| Formula | Case | Theory | Remark | Infrared intensity (per cell, field normal to the surface) [km/mol] |
|---|---|---|---|---|
| Si(001)-2×1 surface without adsorbates | band of the Ge-B stretch of BH2 bonded to two Ge (mixed with the skeletal bend at Ge bonded to B, Ge and two Si; the lower in wavenumber of 2 such; one mode per cell) at the reacting site after the step BH3(g) → BH2* + H* (at the two atoms of one dimer (bare Ge and bare Ge)), 2.4 nm² surface cell | rev-vdW-DF2 | not checked against measurements; the product may have lower forms | 0.0 |
| β-Si3N4(0001) (NH2: 6.0 nm⁻², NH: 6.0 nm⁻²) | band of the scissor of NH2 bonded to Si (mixed with the antisymmetric deformation of CH3 bonded to N; one mode per cell) at the reacting site after the step N-H* + SiMe2(NMe2)2 → N-SiMe(NMe2)2* + CH4, 1.5 nm² surface cell | DFT (PBEsol) | not checked against measurements; the product may have lower forms | 0.0 |
| amorphous SiO2 with a surface OH density of 4.1 nm⁻² | band of the rock of CH3 bonded to N (the 2nd highest in wavenumber of 4 such; 2 modes per cell) at the reacting site before the step O-H* + O-SiMe2(NMe2)* → (O)2SiMe2* + HNMe2 (earlier: SiMe2(NMe2)2 binds at O-H and loses NMe2 as HNMe2), 1.5 nm² surface cell | rev-vdW-DF2 | not checked against measurements; one small patch, and a learned potential made the glass | 47 |